Calculated properties

Calculations on the Hf-Pd-Au compound HfPd6Au2 [P4_2/mnm, #136] with DFT (r2SCAN) yield a ΔEf of -0.47 eV per atom.
Calculations on Y3Mg2AgAu3 [Amm2] with DFT (r2SCAN) yield a ΔEf of -0.72 eV per atom.
With DFT (r2SCAN), we obtain for the strontium gallium tin oxide SrGa2SnO6 [R-3, #148] a ΔEf of -2.25 eV per atom.
Calculations on NbFeAl [Amm2] with DFT (r2SCAN) yield a ΔEf of -0.30 eV per atom.
With r2SCAN+rVV10, we obtain for the indium zirconium chloride InZrCl5 [C2/c, #15] a ΔEf of -1.79 eV per atom.
With DFT (r2SCAN), we obtain for the V-Cr-Pd compound VCrPd6 [P4/mmm, #123] a ΔEf of -0.23 eV per atom.
With DFT (r2SCAN), we obtain for the Ca-Mg-Ir-In compound Ca2MgIr2In3 [Cm, #8] a ΔEf of -0.52 eV per atom.
Calculations on Rb2PuTa2O7 [I4/mmm] with DFT (r2SCAN) yield a ΔEf of -2.90 eV per atom.
With r2SCAN+U, we obtain for CoP4O11 [P2_1/c, #14] a ΔEf of -2.23 eV per atom.
With r2SCAN+rVV10, we obtain for C24H16Cu2FeI4N8 [P-1] a ΔEf of 0.10 eV per atom.
Calculations on Li3Sr2US6 [C2/m] with DFT (r2SCAN) yield a ΔEf of -1.87 eV per atom.
With r2SCAN+U, we obtain for BaV(BO3)2 [R-3, #148] a ΔEf of -2.83 eV per atom.